Computed values

Task: estimate the RPBE//rev-vdW-DF2 result for SiFI3 adsorbed on Si/Ti-terminated Ti5Si3(0001) (remark: the same calculation in rev-vdW-DF2 missed its lab check; some starts fell apart, so it may be short-lived).
Answer: adsorption energy (negative if bound) -0.51 eV and formation energy (against HF(g), SiH4(g), HI(g) and H2(g)) -3.32 eV

Task: estimate the ωB97M-V//r2SCAN+rVV10 result for AlHMe2 adsorbed on hydroxylated α-Al2O3(0001), with 15.3 bridging OH per nm² (coverage 0.73 per nm², intact) (remark: not checked against measurements; counts from the monomer, though the vapour can be largely dimers).
Answer: adsorption energy (negative if bound) -1.84 eV

Q: What does RPBE-D3//r2SCAN+rVV10 give for Cl2 adsorbed on the hydroxylated bixbyite Y2O3 (111) surface (3.1 bridging OH nm⁻²) (coverage 0.52 per nm², intact) (remark: not checked against measurements; partly dissociated, with a bond stretched by over 18%)?
A: The adsorption energy (negative if bound) is -1.02 eV.

Task: estimate the RPA@PBEsol//r2SCAN+rVV10 result for EtSH adsorbed on α-cristobalite SiO2(101) with 4.9 Si-CH3 per nm² (coverage 0.61 per nm², intact) (remark: not checked against measurements).
Answer: adsorption energy (negative if bound) -0.23 eV